DFT results

[r2SCAN meta-GGA] chalcopyrite copper indium disulfide, substitutional gallium impurity at the indium site, with 10% gallium: calculated largest E_g near the Fermi energy = 0.433 eV, calculated HOMO-LUMO gap = 0.433 eV; vs expt.: undoped CuInS2 (chalcopyrite, I-42d): band gap 1.5 eV
[DD-r2SCANH] w-BN (space group P63mc), Cl substituting for N, 6.25% Cl (remark: doubtful: the cells may differ in a second way, such as a distortion that only some of them made, so their differences needn't come from the stated change): calculated largest E_g near the Fermi energy = 5.111 eV, calculated HOMO-LUMO gap = 5.111 eV; vs expt.: undoped BN (phase not stated): band gap 6.4 eV (300 K, indirect)
[HISS] alpha-UH2O4, neutral vacancy on the uranium sublattice, 56 atoms/cell: calculated largest E_g near the Fermi energy = 4.697 eV, calculated HOMO-LUMO gap = 4.697 eV
[optB86b-vdW] Mg3GaAlN4 (space group Cc), neutral aluminum antisite on the magnesium site (site 3 of 3), 36 atoms/cell: calculated largest E_g near the Fermi energy = 2.017 eV, calculated HOMO-LUMO gap = 0.000 eV